First-principles data

We ran RPBE + defect scattering theory on Ti5Si3 (P63/mcm) (remark: not checked against measurements; only the initial slope, as a whole at.% may add far less) and found that its ρ_0 per at.% excess Ti (dilute limit, Ti_Si antisites) is 91.1 micro-ohm cm and its ρ_0 per at.% of excess Si, dilute limit, excess accommodated by Si interstitials is 74.6 micro-ohm cm.
We ran HSE06 on polar orthorhombic (Pca21) Hf0.5Zr0.5O2 with Al on 3.12% of the cation sites and F on 1.56% of the anion sites (stress-free, one quasi-random Zr16Hf15AlO63F cell, single domain, axis 1 the long one and 3 along the polarization as counted from fluorite) (remark: not checked against measurements) and found that its piezoelectric tensor component d33 is -1.6 pm/V, its piezoelectric tensor component d31 is -5.4 pm/V, its piezoelectric tensor component d32 is -1.9 pm/V, its piezoelectric tensor component d15 is -5.3 pm/V, its piezoelectric tensor component d24 is 6.1 pm/V and its d33,f (clamped film, along c) is -3.42 pm/V.
We ran optB88-vdW//rev-vdW-DF2 on CH3C adsorbed on Mo/N-terminated β-Mo2N(001) (remark: the same calculation in rev-vdW-DF2 missed its lab check) and found that its reaction energy of formation from gaseous CH₄ and gaseous H₂ is 1.00 eV.
We ran r²SCAN with semicore states on the 24 Zn atoms in amorphous InGaZnO4 of low density (4.75 g/cm³) (defect-free, quenched sample 1) (remark: such values missed their lab check; a learned potential made the glass) and found that its average magnitude of the ⁶⁷Zn quadrupole coupling constant C_Q over all Zn atoms is 30.8 MHz, its average magnitude of C_Q(⁶⁷Zn) for the 4 Zn atoms bonded to 3 O is 56.9 MHz and its average magnitude of C_Q(⁶⁷Zn) for the 19 Zn atoms bonded to 4 O is 25.9 MHz.
We ran ωB97M-V//ωB97X-D3(BJ) on the gas-phase dissociation AlMe2F⁻ → AlMe2 + F⁻ (remark: not checked against measurements; the ion is at best metastable) and found that its energy change on dissociation at 0 K is 3.60 eV.
We ran PBE0-D3(BJ) on r²SCAN+rVV10 geometries on the reaction La-O + HF → La-F + H-O of one molecule with one La-O bond in glassy LaAlO₃ (for one 2.53 Å bond chosen for a low-energy transition state, attacked La bonded to 6 O, leaving O bonded to 1 Al and 3 La at 96°, 98° and 174° to that bond) (remark: a learned potential made the glass) and found that its computed electronic gap of the cell at k = 0 before the gas molecule enters is 6.00 eV.
When the aqueous cleavage of the B-N bond of B(OH)2-NHBH2 (a cluster model of boron nitride) by water (3 further explicit waters, in pure water, associative path) is calculated with r²SCAN-D4/SMD//B3LYP-D4 (remark: this method missed its lab check), the G_rel of the reactant complex (RC) at 25 °C, with the infinitely separated reactants set to zero is 13.5 kJ/mol, the activation free energy from the separated reactants to the first transition state (B–O bond formation) at 25 °C is 47.3 kJ/mol, the ΔG of the adduct intermediate with respect to the separate reactants at 25 °C is 38.4 kJ/mol, the Gibbs energy change from the separated reactants to transition state 2 (B–N bond scission accompanied by 4 hydrogen transfers) at 25 °C is 92.3 kJ/mol and the ΔG_PC relative to isolated reactants (T = 25 °C) is -20.7 kJ/mol.
We ran a collision-limit estimate on ωB97M-V//PBE0-D3(BJ) on the gas-phase reaction TaCl3(OH)2 → TaCl2(OH)2 + Cl (remark: not checked against measurements) and found that its log10 of an upper bound on the high-pressure rate constant in s⁻¹ at 200 °C is -25.2, its log10 of an upper bound on the high-pressure rate constant in s⁻¹ at 300 °C is -17.8 and its log10 of an upper bound on the high-pressure rate constant in s⁻¹ at 400 °C is -12.6.
We ran r²SCAN with semicore states on an O atom (bonded to 2 In, 1 Ga and 1 Zn at 1.95 to 2.24 Å) in amorphous In-Ga-Zn-O (In:Ga:Zn = 1:3:6) (no defects, quench #4) (remark: such values missed their lab check; a learned potential made the glass) and found that its ¹⁷O quadrupole coupling C_Q (eQV_zz/h) is 2.35 MHz.
When the prismatic-plane stacking fault on (112̄0) in zinc oxide (P6₃mc) (fault vector 1/2[11̄01]) is calculated with LDA on r²SCAN geometries (remark: not checked against measurements), the planar fault energy is 548 mJ/m².
When a Zn atom (neighbours O at 1.93, 1.95, 1.96 and 2.05 Å; nearest metal Zn at 3.02 Å; 2.3 Å from the defect) at interstitial H (charge +1; as a hydroxyl; nearest metals Zn at 2.3 Å, In at 2.6 Å, In at 2.8 Å, In at 2.9 Å and Zn at 3.2 Å) in amorphous indium zinc oxide with an atomic In:Zn ratio of 1:2 is calculated with r2SCAN (remark: not checked against measurements; a learned potential made the glass; without the cell's charged background, about 0.2 eV higher per unit of positive charge; with the core hole its sign may differ), the initial-state ΔBE(Zn 1s) vs. the Zn mean in the defect-free film is -0.08 eV and the ΔE_B(Zn 1s, initial state) with respect to the same site in the defect-free cell is 0.62 eV.
When an As atom (bonded to 2 Al at 2.42 to 2.47 Å and 2 Ga at 2.55 to 2.56 Å; 0.7 Å into the GaAs from the interface) in a stack of Al₂O₃ film on the As-terminated GaAs(001) substrate is calculated with HSE06 (remark: one small model of the interface), the IAO partial charge on As in the ground state is -0.29 e.